Simulation summary

formula & system & functional & minimum Ni-Mo distance [Å] & nickel solute charge by Bader partitioning [e] & Δδ_n (normal expansion, relative to clean GB) [Å] \\
\hline
Ni-decorated bcc Mo Σ11(332)[1-10] symmetric tilt GB & dopant on Mo site, 4.3 dopant atoms/nm² & r²SCAN & 2.44 & -0.64 & -0.24 \\